Within RPBE//r2SCAN+rVV10, the reaction Al(CF3COO)3* → Al vacancy + Al(CF3COO)3(g) at a top Al atom (originally bonded to 6 F) on α-AlF3(01-12) at its sixfold site (1.92 nm² cell) (remark: not checked against measurements; a state may be metastable) is found to have a desorption energy of the etching product of 1.19 eV.
Within ωB97M-V//r2SCAN+rVV10, the reaction Hf(C2H5)3* + F* → Hf vacancy + HfF(C2H5)3(g) at a top Hf atom (originally bonded to 6 F) on (-111) HfF<sub>4</sub> surface (1.78 nm² supercell) (remark: not checked against measurements) is found to have a desorption energy of the etching product of 2.40 eV.
Within rev-vdW-DF2//r2SCAN+rVV10, the reaction Zn(PEt3)* + 2 F* → Zn vacancy + ZnF2(PEt3)(g) at a top Zn atom (originally bonded to 5 F) on (110) ZnF<sub>2</sub> surface (1.65 nm² supercell) (remark: not checked against measurements) is found to have a desorption energy of the etching product of 3.96 eV.
Within r2SCAN+rVV10, the reaction Ni(acnac)* + Cl* → Ni vacancy + NiCl(acnac)(g) (acnac = 4-iminopent-2-en-2-olate) at a top Ni atom (originally bonded to 5 Cl) on (10-14) NiCl<sub>2</sub> surface (1.44 nm² supercell) (remark: not checked against measurements; another spin state is close in energy) is found to have a desorption energy of the etching product of 3.02 eV.
The reaction GaCl3(CO)* + 3 H* (on O) → Ga vacancy holding 3 H + GaCl3(CO)(g) at a top Ga atom (originally bonded to 3 O) on adsorbate-free β-Ga<sub>2</sub>O<sub>3</sub>(010) (1.37 nm² supercell) was studied in ωB97M-V//r2SCAN+rVV10 (remark: not checked against measurements; a state may be metastable; the surface is metastable, as it has a lower form), where its desorption energy of the etching product equals 3.16 eV.
Within r2SCAN+rVV10, the reaction Pb(py)* + 2 F* → Pb vacancy + PbF2(py)(g) (py = pyridine) at a top Pb atom (originally bonded to 7 F) on β-PbF<sub>2</sub>(111) surface (1.35 nm² supercell) (remark: not checked against measurements; the vacancy's form may be peculiar to r2SCAN+rVV10) is found to have a desorption energy of the etching product of 2.49 eV.
Within rev-vdW-DF2//r2SCAN+rVV10, the reaction Cr(hfac)2* + F* → Cr vacancy + CrF(hfac)2(g) at a top Cr atom (originally bonded to 5 F) on CrF<sub>3</sub>(01-12), fivefold site (1.27 nm² supercell) (remark: not checked against measurements; a state may be metastable; includes a rearrangement of the surface; its electronic state is in doubt) is found to have a desorption energy of the etching product of 4.40 eV.
Within ωB97M-V//r2SCAN+rVV10, the reaction Hf(OiPr)4* → Hf vacancy + Hf(OiPr)4(g) at a top Hf atom (originally bonded to 4 O and 3 Cl) on chlorinated m-HfO<sub>2</sub>(-111) with 9.2 Cl/nm² (1.31 nm² supercell) (remark: not checked against measurements; a state may be metastable; includes the strain of a crowded layer; may include a rearrangement of the surface) is found to have a desorption energy of the etching product of 2.60 eV.
The reaction Sc(CH3CN)2* + 3 F* → Sc vacancy + ScF3(CH3CN)2(g) at a top Sc atom (originally bonded to 5 F) on ScF<sub>3</sub>(100), fivefold site (1.62 nm² supercell) was studied in rev-vdW-DF2//r2SCAN+rVV10 (remark: not checked against measurements; a state may be metastable; includes a rearrangement of the surface; the vacancy's form may be peculiar to r2SCAN+rVV10), where its desorption energy of the etching product equals 4.92 eV.
Within HSE06-D3(BJ)//r2SCAN+rVV10, the reaction La(NH2)2* + Cl* → La vacancy + LaCl(NH2)2(g) at a top La atom (originally bonded to 8 Cl) on (10-10) LaCl<sub>3</sub> surface (1.96 nm² supercell) (remark: not checked against measurements) is found to have a desorption energy of the etching product of 5.36 eV.
Within rev-vdW-DF2//r2SCAN+rVV10, the reaction Mg(SCH3)* + Cl* → Mg vacancy + MgCl(SCH3)(g) at a top Mg atom (originally bonded to 5 Cl) on (10-14) MgCl<sub>2</sub> surface (1.56 nm² supercell) (remark: not checked against measurements) is found to have a desorption energy of the etching product of 3.31 eV.
The reaction Zr(OiPr)* + 3 F* → Zr vacancy + ZrF3(OiPr)(g) at a top Zr atom (originally bonded to 6 F; already out on the surface, 6.4 Å from its lattice site) on F-terminated m-ZrO<sub>2</sub>(-111) (18.0 F nm⁻²) (reconstructed surface, 1.33 nm² cell) was studied in r2SCAN+rVV10 (remark: not checked against measurements; includes a rearrangement of the surface; the surface has many rebuilt forms, and lower ones may exist; the surface is metastable, as it has a lower form), where its desorption energy of the etching product equals 2.90 eV.
Within r2SCAN+rVV10, the reaction Sn(tfac)4* → Sn vacancy + Sn(tfac)4(g) (tfac = trifluoroacetylacetonate) at a top Sn atom (originally bonded to 6 F) on (001) SnF<sub>4</sub> surface (1.65 nm² supercell) (remark: not checked against measurements; a state is an ion pair, not a neutral adsorbed molecule; a state may be metastable) is found to have a desorption energy of the etching product of 3.79 eV.
Within ωB97M-V//r2SCAN+rVV10, the reaction In(CH3CN)2* + 3 F* → In vacancy + InF3(CH3CN)2(g) at a top In atom (originally bonded to 6 F) on InF3(01-12) (1.17 nm² cell) (remark: not checked against measurements; a state may be metastable) is found to have a desorption energy of the etching product of 3.93 eV.
Within ωB97M-V//r2SCAN+rVV10, the reaction Ba(NH3)* + 2 F* → Ba vacancy + BaF2(NH3)(g) at a top Ba atom (originally bonded to 7 F) on BaF2(111) (1.48 nm² cell) (remark: not checked against measurements) is found to have a desorption energy of the etching product of 5.95 eV.
Within r2SCAN+rVV10, the reaction Ni(NMe2)* + F* → Ni vacancy + NiF(NMe2)(g) at a top Ni atom (originally bonded to 5 F) on NiF2(110) (1.20 nm² cell) (remark: not checked against measurements) is found to have a desorption energy of the etching product of 4.47 eV.
Within ωB97M-V//r2SCAN+rVV10, the reaction NiCl2(NH3)2* + 2 H* (on O) → Ni vacancy holding 2 H + NiCl2(NH3)2(g) at a top Ni atom (originally bonded to 5 O) on pristine NiO(100) surface (1.38 nm² supercell) (remark: not checked against measurements; another spin state is close in energy) is found to have a desorption energy of the etching product of 2.59 eV.
Within HSE06-D3(BJ)//r2SCAN+rVV10, the reaction Y(SCH3)3* + 3 H* (on O) → Y vacancy holding 3 H + Y(SCH3)3(g) at a top Y atom (originally bonded to 5 O) on clean Y<sub>2</sub>O<sub>3</sub>(111), bixbyite (D5_3) structure (1.94 nm² supercell) (remark: not checked against measurements; a state may be metastable) is found to have a desorption energy of the etching product of 7.70 eV.
Within r2SCAN+rVV10, the reaction Co(HCOO)* + Cl* → CoCl(HCOO)(g) at the added Co atom (originally bonded to 4 Cl) on CoCl<sub>2</sub>(10-14) with one added CoCl<sub>2</sub> unit (1.49 nm² supercell) (remark: not checked against measurements) is found to have a desorption energy of the etching product of 1.82 eV.
The reaction Al(dmae)* + 2 F* → Al vacancy + AlF2(dmae)(g) (dmae = 2-dimethylaminoethoxide) at a top Al atom (originally bonded to 3 F and 3 O) on fluorinated alpha-Al<sub>2</sub>O<sub>3</sub>(0001), 10.2 F/nm² (reconstructed surface, 1.37 nm² cell) was studied in RPBE//r2SCAN+rVV10 (remark: not checked against measurements; the surface has many rebuilt forms, and lower ones may exist), where its desorption energy of the etching product equals 3.39 eV.
Within HSE06-D3(BJ)//r2SCAN+rVV10, the reaction MnH2* → Mn vacancy + MnH2(g) at a top Mn atom (originally bonded to 5 Cl) on (10-14) MnCl<sub>2</sub> surface (1.58 nm² supercell) (remark: not checked against measurements; a state may be metastable) is found to have a desorption energy of the etching product of 2.54 eV.
Within rev-vdW-DF2//r2SCAN+rVV10, the reaction Pd(Me2amd)2* → Pd vacancy + Pd(Me2amd)2(g) (Me2amd = N,N'-dimethylacetamidinate) at a top Pd atom (originally bonded to 4 Cl) on α-PdCl<sub>2</sub>(110) surface (1.55 nm² supercell) (remark: not checked against measurements) is found to have a desorption energy of the etching product of 3.39 eV.
Within HSE06-D3(BJ)//r2SCAN+rVV10, the reaction ZrBr4* → Zr vacancy + ZrBr4(g) at a top Zr atom (originally bonded to 6 F) on β-ZrF<sub>4</sub>(-111) surface (1.80 nm² supercell) (remark: not checked against measurements; a state may be metastable) is found to have a desorption energy of the etching product of 1.23 eV.
Within ωB97M-V//r2SCAN+rVV10, the reaction In(OiPr)* + 2 F* → In vacancy + InF2(OiPr)(g) at a top In atom (originally bonded to 3 O and 3 F) on fluorine-terminated bixbyite-type In<sub>2</sub>O<sub>3</sub>(111) with a F surface density of 3.4 nm⁻² (1.78 nm² supercell) (remark: not checked against measurements) is found to have a desorption energy of the etching product of 7.10 eV.